PET-OMat-S+D3(BJ) (machine-learned potential) run on Cd3SeS2 (Cmc2_1, #36) finished: mean lattice thermal conductivity at 300 K = 5.849 W/(m K), mean lattice thermal conductivity at 300 K with a single isotope of each element = 6.034 W/(m K)